## Ru(0001), with a quarter layer of O in hcp hollows (2×2), C atom (bonded to H, N and 2 C; one of 2 alike) of intact adsorbed SiH3(NiPr2), coverage 0.99 per nm²
r²SCAN+rVV10 results
remark: at best metastable, as a reacted form is lower
bond length C-H: 1.10 Å
bond length C-N: 1.48 Å
bond length C-C: 1.53 Å
height above the adsorbate-free surface's top heavy atom: 3.1 Å

## Pt2Al3 (P-3m1), 0.2 at.% excess Pt
r²SCAN + transition-state theory with r²SCAN vibrations results
remark: this method missed its lab check on diffusion in compounds; a lower path may exist
Arrhenius activation energy at 300 °C of the net-transport (not tracer) diffusivity of Al (along c): 2.03 eV
log10 of the net-transport (not tracer) diffusivity of Al in cm²/s at 100 °C (along c): -30.7
log10 of the net-transport (not tracer) diffusivity of Al in cm²/s at 300 °C (along c): -21.1
log10 of the net-transport (not tracer) diffusivity of Al in cm²/s at 400 °C (along c): -18.4
prefactor of the net-transport (not tracer) diffusivity of Al (along c): 0.0006 cm²/s
activation volume of the net-transport (not tracer) diffusivity of Al (along c): 1.25 atomic volumes

## Ni atom adsorbed on the surface of a freestanding 1T-PtS₂ monolayer
hybrid DFT (HSE06) results
remark: the same atoms are lower as another defect; the spin is unsure; may be a broken-symmetry spin state; such sites, shapes and spins missed their lab check
net spin moment (charge 0): 0.0 μB

## freestanding (011)-oriented monoclinic HfO₂ (P21/c) thin film with a thickness of 8 cation layers, O → 2 F substitution, 3 per 37 Å² on each side
r²SCAN+rVV10 results
remark: not checked against measurements
surface stress along the cell's 5.09 Å edge (positive if tensile): 0.48 N/m
surface stress perpendicular to the cell's 5.09 Å edge (positive if tensile): 0.11 N/m
magnitude of the shear surface stress along the cell's 5.09 Å edge: 1.42 N/m

## wurtzite Al0.75Sc0.25N with La on 8.33% of the cation sites, (0001) film at +3% biaxial strain, one quasi-random Al32Sc12La4N48 cell, uniform polarization reversal through the layered hexagonal structure
DFT-PBEsol results
remark: not checked against measurements
switching barrier: 136.7 meV per formula unit
energy of the reversed state relative to the start, with the dopants left in place: 23.5 meV per formula unit
spontaneous polarization (half the charge switched along c): 89.1 μC/cm²

## substrate-free film of 6 cation layers cut parallel to (101̄0) from a wurtzite-type AlN crystal (P63mc), cell: 2×1, cell area: 31 Å², H₂O uptake: 2 per face per cell
r²SCAN+rVV10 results
remark: not checked against measurements
mean bond length in cation layer 1 (counted from the surface, mean of both faces): 1.857 Å
mean bond length in cation layer 2 (counted from the surface, mean of both faces): 1.889 Å
mean bond length in cation layer 3 (counted from the surface, mean of both faces): 1.888 Å

## substrate-free 1L h-BN with one adsorbed Bi atom
rev-vdW-DF2 results
remark: the conduction band edge is a weakly bound state; such values missed their lab check
transition level below conduction band (+1/0): 4.27 eV
transition level below conduction band (0/-1): 0.40 eV

## InFBr⁻ formation by gas-phase elimination of atomic F from InF₂Br⁻
ωB97M-V//ωB97X-D3(BJ) results
remark: not checked against measurements
dissociation energy at 0 K: 3.61 eV